Calculated properties

Compound	Symmetry	Case	Method	Remark	Surface energy per unit area [J/m²]	observed
KFeSe2	C2/c	(100) surface	r2SCAN+rVV10	-	0.47	-
Be2Co2Sm	I4/mmm, tetragonal	(213) face	r²SCAN	-	1.59	-
AgInS2	R3m, rhombohedral	(10-17) face	r²SCAN	-	0.37	-
Ba2SiTe4	P21/m, monoclinic	(010) face	r²SCAN	-	0.25	-
As6BiGa8N	F-43m, cubic	(110) face	r²SCAN	-	0.42	-
Se3Th2	Pnma, orthorhombic	(100) face	r²SCAN	-	0.64	-
L10 NiPd	P4/mmm	(101) surface	r²SCAN	-	1.51	-
BOs	I41md, tetragonal	(001) face	r²SCAN	-	2.79	-
B2O3	Cmc21, orthorhombic	(010) face	r²SCAN	-	0.67	B2O3 (phase not stated): mean surface energy = 0.096 J/m² (solid)
RbF	Cmcm	(151) surface	r²SCAN	perhaps lowered by a distortion	0.27	-
AgFNO3Rb	Pnn2, orthorhombic	(011) face	r²SCAN	-	0.26	-
MgBe8C3N2	P-3m1	(0001) surface	r²SCAN	-	1.47	-
FeGa4NaO8	P2/m, monoclinic	(10-1) face	r2SCAN+U	-	1.02	-
CrRu3	P63/mmc, hexagonal	(10-10) face	r²SCAN	-	2.69	-
B2Ir11RhSc2Sn2	Cm, monoclinic	(001) face	r²SCAN	-	2.08	-
CrSi2	I4/mmm, tetragonal	(110) face, spin-unpolarized	GGA-PBEsol	-	2.30	-
Mn3N	P6322, hexagonal	(11-21) face	r²SCAN	-	1.58	-
AgGaMn2Te4	C2, monoclinic	(11-3) face	r2SCAN+rVV10	may be polar	0.49	-
Zr2(CN2)N2	P63/mmc	(21-30) surface	r²SCAN	-	1.24	-
Fr4SnTe4	I-42m, tetragonal	(100) face	r2SCAN+rVV10	-	0.27	-
fluorite-type Cl2Sr	-	(331) face	r²SCAN	-	0.29	-
AlFeO6Sc2	P-6m2, hexagonal	(10-11) face	r2SCAN+U	-	1.52	-
Cs4N10O	C2, monoclinic	(110) face	r2SCAN+rVV10	perhaps lowered by a distortion	0.32	-
Al2BeInN5Si	Cc, monoclinic	(010) face	r²SCAN	-	1.95	-